C22H12S2 (space group P1, no. 1) was studied in r2SCAN+rVV10, where its mean net atomic charge of C from Bader analysis equals -0.06 e, its mean net atomic charge of H from Bader analysis equals 0.06 e and its mean net atomic charge of S from Bader analysis equals 0.26 e.
Within r2SCAN with spin–orbit coupling, CrMnRhGa (space group F-43m, no. 216) is found to have an orbital moment per Cr atom (M ∥ a) of -0.007 Bohr magnetons, an orbital moment per Mn atom (M ∥ a) of 0.011 Bohr magnetons and an orbital moment per Rh atom (M ∥ a) of 0.013 Bohr magnetons.
Ti3W (space group Fm-3m, no. 225) was studied in r2SCAN meta-GGA, where its Ti 3d electron count per atom (filled states) equals 2.9, its Ti 3d-band center vs. E_F (occupied states) equals -1.31 eV, its W 5d electron count per atom (filled states) equals 5.2 and its W 5d-band center vs. E_F (occupied states) equals -1.60 eV.
Within r2SCAN meta-GGA, MgIn15Sn4 (space group P4/mmm, no. 123) is found to have a mean net atomic charge of Mg from Bader analysis of 1.41 e, a mean net atomic charge of In from Bader analysis of -0.05 e and a mean net atomic charge of Sn from Bader analysis of -0.15 e.